Computed values

Crystal	Space group	System	Theory	Result
Hf2N4VZr	#47	at 9 gigapascals	DFT (LDA)	D(E) averaged from about 0.2 eV below to about 0.2 eV above E_F 0.497 states/eV per atom; maximum atom-resolved spin moment 0.000 μ_B
In4SSe	#166	at 1 gigapascals	DFT-PBEsol	cell volume per atom 24.7 Å³/atom
AlPd2Pt2	#139	-	WC	D(E) averaged from about 0.2 eV below to about 0.2 eV above E_F 0.983 states/eV per atom
GaIn9Pb2	#123	+0.5% isotropic strain within the (010) plane	BEEF-vdW	cell volume per atom 29.2 Å³/atom